First-principles data

[PBEsol] Sr2Rh4NiP3 (P-4m2), -1% biaxial strain in the (100) plane: DOS near EF (about ±0.2 eV) = 0.730 states/eV per atom, degree of spin polarisation around EF = 0.08 %, maximum spin magnetic moment on a single atom = 0.203 μ_B, energy relative to the unstrained structure = 2.302 meV atom⁻¹, avg. in-plane stress (+ = tension) = -2.186 GPa
[PET-MAD-S 1.6+D3(BJ) (machine-learned potential)] monoclinic ordered Rb1.5K0.5CuP (Pm) (remark: without LO-TO splitting): highest optical phonon frequency at Γ = 346 cm-1